La2MoO6 (I41/acd); r2SCAN + SOC; VB spin splitting: 0.00 meV; spin-splitting parameter α of the valence band: 0.00 eV Å; energy separation of the spin-split conduction bands: 0.00 meV; conduction band spin splitting parameter α_c: 0.00 eV Å
lithium hexafluorobismuthate (R-3); r2SCAN + SOC; VB spin splitting: 0.00 meV; spin-splitting parameter α of the valence band: 0.00 eV Å; energy separation of the spin-split conduction bands: 0.00 meV; conduction band spin splitting parameter α_c: 0.00 eV Å
Tl2MgSn2S6 (C2/m); r2SCAN + SOC; VB spin splitting: 0.00 meV; spin-splitting parameter α of the valence band: 0.00 eV Å; energy separation of the spin-split conduction bands: 0.00 meV; conduction band spin splitting parameter α_c: 0.00 eV Å
sodium hydride (Fm-3m); r2SCAN + SOC; VB spin splitting: 0.00 meV; spin-splitting parameter α of the valence band: 0.00 eV Å; energy separation of the spin-split conduction bands: 0.00 meV; conduction band spin splitting parameter α_c: 0.00 eV Å
C9H12INO3 (P21); r2SCAN + SOC; VB spin splitting: 62 meV; energy separation of the spin-split conduction bands: 30 meV
AgMgGaF6 (P-31c); r2SCAN + SOC; VB spin splitting: 0.00 meV; spin-splitting parameter α of the valence band: 0.00 eV Å; energy separation of the spin-split conduction bands: 0.00 meV; conduction band spin splitting parameter α_c: 0.00 eV Å
Cu2CdF8 (I422); r2SCAN + SOC; VB spin splitting: 0.00 meV; energy separation of the spin-split conduction bands: 2 meV; conduction band spin splitting parameter α_c: 0.11 eV Å
Ca8P5Br (I-4); r2SCAN + SOC; VB spin splitting: 0.00 meV; energy separation of the spin-split conduction bands: 1 meV